We ran rev-vdW-DF2 on SiH2 adsorbed on Ru(0001) bearing a monolayer H overlayer in fcc hollows (molecularly adsorbed at 0.99 per nm²) (remark: not checked against measurements; a bond of the surface opens) and found that its Ead (negative values indicate attraction to the surface) is -3.02 eV.
When SiH4/α-cristobalite SiO2(101), surface groups: 2.4 OSiMe3 nm⁻² + 2.4 OH nm⁻² (molecularly adsorbed at 0.61 per nm²) is calculated with CCSD(T)-corrected RPA+rSE//r2SCAN+rVV10 (remark: not checked against measurements; one of several forms of this termination), the Ead (negative values indicate attraction to the surface) is -0.26 eV.
We ran rev-vdW-DF2//r2SCAN+rVV10 on SiI4 adsorbed on bare Si(100), with buckled dimers (p(2×2)) (coverage 0.85 per nm², intact) (remark: the same calculation in r2SCAN+rVV10 missed its lab check; at best metastable, as a reacted form is lower in r2SCAN+rVV10) and found that its Ead (negative values indicate attraction to the surface) is -0.87 eV.
When CoCp(CO)2 adsorbed on hydroxylated monoclinic HfO2(-111), with 2.3 terminal OH and 2.3 bridging OH per nm² (molecularly adsorbed at 0.76 per nm²) is calculated with rev-vdW-DF2//r2SCAN+rVV10 (remark: not checked against measurements; a bond of the surface opens), the Ead (negative values indicate attraction to the surface) is -0.70 eV.
When F* on W(110) is calculated with rev-vdW-DF2 (remark: this method missed its lab check), the adsorption energy, with more negative values meaning stronger binding is -5.08 eV and the formation energy with HF(g) and H2(g) as reference states is -1.19 eV.
We ran ωB97M-V//r2SCAN+rVV10 on XeF2 on the fluorinated rutile TiO2(110) surface carrying 5.2 terminal and 5.2 bridging F atoms per nm² (molecularly adsorbed at 0.87 per nm²) (remark: not checked against measurements; depends on the slab's thickness; the surface is metastable, as it has a lower form) and found that its Ead (negative values indicate attraction to the surface) is -0.32 eV.
We ran RPBE-D3//r2SCAN+rVV10 on OH on Si0.5Ge0.5(100)-(2×1):Cl, one Cl on every dimer atom (molecularly adsorbed at 0.82 per nm²) (remark: not checked against measurements; one random arrangement of the alloy; a bond of the surface opens) and found that its Ead (negative values indicate attraction to the surface) is -2.83 eV.
We ran optB88-vdW//rev-vdW-DF2 on CH3C(CH3)O on Ir(111) (remark: the same calculation in rev-vdW-DF2 missed its lab check) and found that its adsorption energy, with more negative values meaning stronger binding is -0.81 eV and its E_f [CH4(g)/H2O(g)/H2(g) reference] is 2.00 eV.
We ran r2SCAN+rVV10//rev-vdW-DF2 on CH3CH2CH3 on the Mo/Si-terminated (110) surface of tetragonal MoSi2 (remark: the same calculation in rev-vdW-DF2 missed its lab check) and found that its adsorption energy, with more negative values meaning stronger binding is -0.52 eV and its formation energy with CH4(g) and H2(g) as reference states is 0.99 eV.
When Si2H6 adsorbate on the clean (110) surface of molybdenum (molecularly adsorbed at 0.89 per nm²) is calculated with rev-vdW-DF2 (remark: the same calculation in r2SCAN+rVV10 missed its lab check; partly dissociated, with a bond stretched by over 18%; at best metastable, as a reacted form is lower in r2SCAN+rVV10), the Ead (negative values indicate attraction to the surface) is -4.31 eV.
We ran rev-vdW-DF2//r2SCAN+rVV10 on HfCl4/α-Al2O3(0001) (clean surface) (molecularly adsorbed at 0.73 per nm²) (remark: not checked against measurements; at best metastable, as a reacted form is lower in r2SCAN+rVV10) and found that its Ead (negative values indicate attraction to the surface) is -3.95 eV.
When Hf(OMe)4 adsorbed on bare Cu(111) (coverage 1.14 per nm², intact) is calculated with vdW-DF2 (remark: the same calculation in r2SCAN+rVV10 missed its lab check; counts from the monomer, though the vapour can be largely dimers), the Ead (negative values indicate attraction to the surface) is -0.52 eV.
When HCHO on beta-Si3N4 (0001) having 6.0 NH2/nm² plus 6.0 NH/nm² (molecularly adsorbed at 0.67 per nm²) is calculated with ωB97M-V//r2SCAN+rVV10 (remark: not checked against measurements; at best metastable, as a reacted form is lower in r2SCAN+rVV10), the Ead (negative values indicate attraction to the surface) is -0.37 eV.
When AlHBr2 adspecies on the Al termination of Al3Ti(110) is calculated with RPBE//rev-vdW-DF2 (remark: the same calculation in rev-vdW-DF2 missed its lab check), the adsorption energy, with more negative values meaning stronger binding is -1.39 eV and the ΔEf (vs. Al(s), HBr(g), H2(g)) is -3.02 eV.
We ran r2SCAN+rVV10 on SF4 adsorbed on TiN(111) with a full monolayer of NH at the next N lattice sites (molecularly adsorbed at 1.08 per nm²) (remark: not checked against measurements; an idealized termination) and found that its Ead (negative values indicate attraction to the surface) is -0.41 eV.
When W(CO)6 on clean amorphous InGaZnO4 (molecularly adsorbed at 0.86 per nm²) is calculated with ωB97M-V//r2SCAN+rVV10 (remark: not checked against measurements; one small patch, and a learned potential made the glass; a bond of the surface opens), the Ead (negative values indicate attraction to the surface) is -1.43 eV.
When AlCl3 adsorbed on GaN(0001), with H on three in four of the top Ga atoms (molecularly adsorbed at 0.95 per nm²) is calculated with r2SCAN+rVV10 (remark: not checked against measurements; partly dissociated, with a bond stretched by over 18%; the slab has an unscreened polarization field; counts from the monomer, though the vapour can be largely dimers; a bond of the surface opens), the Ead (negative values indicate attraction to the surface) is -2.35 eV.
We ran rev-vdW-DF2//r2SCAN+rVV10 on HCHO adsorbed on a free monolayer of MoS2 (coverage 0.72 per nm², intact) (remark: not checked against measurements) and found that its Ead (negative values indicate attraction to the surface) is -0.17 eV.
We ran rev-vdW-DF2 on Ta(NtBu)(NEt2)3 adsorbed on bare C54-TiSi2(001) (molecularly adsorbed at 0.64 per nm²) (remark: not checked against measurements; partly dissociated, with a bond stretched by over 18%; the thin slab distorts; the surface is metastable, as it has a lower form; at best metastable, as a reacted form is lower in r2SCAN+rVV10; a bond of the surface opens) and found that its Ead (negative values indicate attraction to the surface) is -2.36 eV.
We ran r2SCAN+rVV10//rev-vdW-DF2 on HCN adspecies on the Si termination of Mo5Si3(110) (remark: the same calculation in rev-vdW-DF2 missed its lab check) and found that its adsorption energy, with more negative values meaning stronger binding is -1.77 eV and its E_f [CH4(g)/NH3(g)/H2(g) reference] is 1.81 eV.
We ran optB88-vdW//rev-vdW-DF2 on Al(acac)(CH3)2 adsorbed on Al-terminated RuAl(100) (acac: acetylacetonate) (remark: the same calculation in rev-vdW-DF2 missed its lab check) and found that its adsorption energy, with more negative values meaning stronger binding is -2.82 eV and its E_f (vs. Al(s), CH4(g), H2O(g), H2(g)) is 1.49 eV.